With HSE, we obtain for a neutral Ca interstitial in Ca2Pt3AlGe4 (space group P-4m2) (30-atom cell, from the pure elements) (remark: doubtful: it includes the strain energy of another functional's geometry) a defect formation energy of 2.6 eV.